{"formula": "tetragonal Cu₂BrCl", "sg": "#122", "xc": "r²SCAN+rVV10", "magnetic moment [μ_B/atom]": 0.00}